## hydroxylated monoclinic HfO2(-111), with 2.3 terminal OH, 2.3 bridging OH and 2.3 H2O per nm², F atom (bonded to Hf of the surface) of reacted F2 (split into 2 × F (on Hf)), coverage 0.76 per nm²
r2SCAN+rVV10 results
remark: other products may be lower
interatomic distance of the F-Hf bond (adsorbate to substrate): 1.93 Å
perpendicular height above the outermost heavy atom of the adsorbate-free substrate: 0.3 Å

## Si(100)-(2×1) with the dangling bond of every dimer atom saturated by one F, surface F atom (bonded to Hf of the adsorbate; 0.7 Å above the adsorbate-free surface's top heavy atom) beside reacted HfCp(NMe2)3 (split into C9H17FHfN2 (with F from the slab, with no bond to the surface) and C2H6N (on Si)), coverage = 0.85/nm2
r2SCAN+rVV10 results
remark: other products may be lower
F(surface)-Hf(adsorbate) bond distance: 1.99 Å